DFT results

formula, symmetry, case, functional, remark, E_form [eV atom⁻¹]
Ba3 Mg1 Sr5, Imm2, -, AM05, doubtful: it includes the strain energy of another functional's geometry, 0.03
Al4 Cu4 Ta3 W1, Cm, -, PET-OMat-S (machine-learned potential), -, -0.21
Ge1 Mg1 O4 Zn1, Cm, -, PBEsol, -, -1.86
Hf2Pt3, I4/mmm, -, r²SCAN+D3(BJ), -, -1.18
Ca1 Co2 P1 Si1, I4mm, -, r2SCAN, -, -0.73
Ge2SSe, P21/c, "sheet, 1 layer", r²SCAN+rVV10, doubtful: it relaxed to a cell whose proportions differ from the given one's by over 8%, -0.14
Al2 Ba1 In2 Ir1, Pmc2₁, -, PET-OMat-S (machine-learned potential), -, -0.37
Ti3Ir, Immm, -, r²SCAN-L, doubtful: it includes the strain energy of another functional's geometry, -0.58